DFT results

CoRu5Nb4 (C2/m) was studied in PET-OMat-S (machine-learned potential), where its G_Hill equals 87.90 GPa, its modulus of elasticity (Hill average) equals 234.4 GPa, its Poisson's ratio (Voigt–Reuss–Hill average) equals 0.333, its longitudinal sound velocity vl (polycrystalline) equals 5.896 km s⁻¹, its transverse wave speed cT in a polycrystalline solid equals 2.949 km s⁻¹ and its θD^el equals 396.1 K. As substituting for S (next to 1 Sn and 2 Ti) in a sheet of Hf2Ti2SnS10 (1 in 30) was studied in r2SCAN+rVV10 (remark: doubtful), where its ΔE_sub equals 2.6 eV. Within DFT (PBEsol), a neutral S vacancy (site 3 of 3) in La3CoGaS7 (P63) (24-atom cell) (remark: doubtful) is found to have a calculated widest band gap in the vicinity of the Fermi level of 0.313 eV. Within r2SCAN+rVV10, MnS2 (Pm) is found to have an electronic DOS in a window of about ±0.4 eV centered on the Fermi energy of 0.163 states/eV per atom and a maximum atom-resolved spin moment of 2.964 Bohr magnetons. In experiments on MnS2 (Pa-3), the ordered moment is 5 μB (for Mn, 4.2 K). Within hybrid DFT (HSE06), Pt replacing Pd (Pt_Pd) (site 2 of 5) in Pd14NbSc (P4/mmm) (1 in 28) is found to have an electronic DOS in a window of about ±0.4 eV centered on the Fermi energy of 0.581 states/eV per atom. The (110) surface plane of HfCu2Se3 (C2/m) (3.7 Å film) was studied in MACE-MPA-0 (machine-learned potential), where its γ_surf equals 0.3 J/m2. Within r2SCAN+rVV10+SOC, a freestanding sheet of Ge4SSe2Te (Pm) (3 layers) (remark: doubtful) is found to have a VBM depth below vacuum of 4.6 eV. Within DFT (r2SCAN), a neutral Se-on-Ni antisite (4-fold site) in PdNi5Se8 (I-4m2) (28-atom cell) is found to have an average outward breathing displacement of the defect's nearest neighbours of 0.247 Å and a greatest distance moved by any host atom of 0.329 Å.